DFT results

Task: estimate the mBEEF result for HfZr3Pb2As2 (P-3m1) (P-3m1 order with 0% unlike pairs).
Answer: density of electronic states g(E) within roughly 0.4 eV on either side of the Fermi level 0.666 states/eV per atom

Task: estimate the MACE-MPA-0 (machine-learned potential) result for Hf6SiAs2 (P3).
Answer: average volume per atom 18.9 Å³ per atom

Task: estimate the HSE06+D3(BJ) result for C2As2F12N2Te4 (P2_1/c).
Answer: calculated energy band gap 2.09 eV

Q: What does PBEsol give for Co3Ru4Cu5 (P3m1)?
A: The density of electronic states g(E) within roughly 0.4 eV on either side of the Fermi level is 0.856 states/eV per atom, the spin polarisation near the Fermi level is -24.42 %, the G_VRH is 99.19 GPa, the VRH-averaged elastic modulus E is 259.2 GPa, the second-order elastic constant C11 is 393.3 GPa and the second-order elastic constant C12 is 174.6 GPa.

Q: What does r2SCAN+D3(BJ) give for ZrTeSe (P-3m1)?
A: The K_0 is 30 GPa.

Task: estimate the r2SCAN result for famatinite-type In3GaAs4 (ε_[001] = +3%, uniaxial).
Answer: average volume per atom 27.2 Å³ per atom

Q: What does HSE06 give for BiGaSeO6 (P312)?
A: The volumetric mass density is 6.986 g/cm³, the mean nearest-neighbour distance is 1.880 Å, the a-axis length is 5.002 Å, the cell length c is 4.978 Å and the average Se-site bond length (6 nearest neighbors) is 1.796 Å.

Q: What does HSE06 give for La3TiO4Cl5 (Pnma) ((100) in-plane biaxial strain of -3%, no out-of-plane cell relaxation)?
A: The calculated energy band gap is 5.27 eV.

Task: estimate the MS2 result for BaLaFeTaO6 (I-4).
Answer: average volume per atom 13.1 Å³ per atom

Q: What does HSE06+BSE give for yttrium tantalate (YTaO4) (Cmc2_1)?
A: The E_B of the lowest-lying direct exciton is 0.489 eV, the first bright exciton energy E_X is 4.827 eV and the 589 nm refractive index with excitonic contributions included is 2.210.

Experiment gives unstrained NbRu3 (phase not stated) a band gap of 0 eV (a metal, no gap).
Task: estimate the WC result for L12 NbRu3 (Pm-3m) (+2.4% uniaxial strain along [110], other dimensions held).
Answer: calculated energy band gap 0.00 eV

Q: What does revM06 give for C6H6N2O4S (Cc) (shear strain of +0.75% between the [001] and [010] directions)?
A: The calculated minimum direct energy gap is 5.724 eV.

Q: What does HSE06 give for α-niobium dioxide (I4_1/a) (at a pressure of 6 GPa)?
A: The min. optical phonon freq. at Γ (imag. as negative) is 70.87 1/cm.

Q: What does vdW-DF2 give for LiMgLa2Ru2Si4 (C222) (+1.5% equibiaxial strain in (001))?
A: The density of electronic states g(E) within roughly 0.2 eV on either side of the Fermi level is 0.863 states/eV per atom, the strain energy is 3.555 meV atom⁻¹ and the mean in-plane stress σ_∥ (positive = tensile) is 1.905 GPa.

Task: estimate the r2SCAN result for TlMgBiI6 (P312).
Answer: G_VRH 5.82 GPa, VRH-averaged elastic modulus E 15.41 GPa, second-order elastic constant C11 28.42 GPa, second-order elastic constant C12 14.46 GPa and second-order elastic constant C13 10.20 GPa

Q: What does PET-OMat-S (machine-learned potential) give for Ti6ZnGa (Pm-3)?
A: The longitudinal wave speed c_L in a polycrystal is 6.108 km/s, the v_t (polycrystal) is 3.511 km/s and the Debye temperature Θ_D from the average sound velocity is 458.4 K.